Simulation summary

1. HgMnSr2O2Se2 (Cm): DFT-PBEsol hole effective mass mh* harmonically averaged over directions 3.124 m0, Voigt–Reuss–Hill shear modulus 22.33 GPa, Hill Young's modulus EH 59.31 GPa, frequency of the highest optical mode at Γ in the computed cell 589.4 cm^-1, maximum local spin moment 3.582 Bohr magnetons, Poisson's ratio νH in the Hill approximation 0.328
2. strontium tin fluoride SrSnF6 (R-3): DFT (r2SCAN) (remark: doubtful) hole effective mass mh* harmonically averaged over directions 7.872 m0